We ran HSE06 on r2SCAN geometries on an O atom (neighbours Zn at 1.96 Å (which has 4 O), Zn at 2.04 Å (4 O), In at 2.14 Å (5 O), In at 2.31 Å (4 O); 5.13 Å from the defect) at an O vacancy holding one H (charge 0; as H on metal; the missing O was bonded to 2 In and 1 Ga; nearest metals Ga at 1.7 Å, In at 2.3 Å, In at 3.3 Å, Ga at 3.5 Å and Zn at 3.7 Å) in amorphous InGaZnO4 (cooled at 270 K/ps) (remark: a learned potential made the glass; this form is never the stable one in HSE06) and found that its s-projected atomic spin population (PAW sphere) is 0.010 electrons and its p-orbital spin population in the atom's PAW sphere is 0.066 electrons. We ran LAK on r2SCAN geometries on an O atom (neighbours Ga at 1.83 Å (which has 3 O), Zn at 1.94 Å (4 O), Zn at 1.97 Å (4 O); 2.73 Å from the defect) at an O vacancy (charge +1; the missing O was bonded to 1 In, 1 Ga and 2 Zn; nearest metals Zn at 1.8 Å, Ga at 1.9 Å, In at 2.2 Å, Zn at 2.4 Å and In at 3.4 Å) in amorphous In-Ga-Zn oxide (In:Ga:Zn = 1:1:2) (remark: a learned potential made the glass; it may ionize in a larger cell; this form is never the stable one in HSE06) and found that its s-projected atomic spin population (PAW sphere) is 0.006 electrons and its p-orbital spin population in the atom's PAW sphere is 0.057 electrons.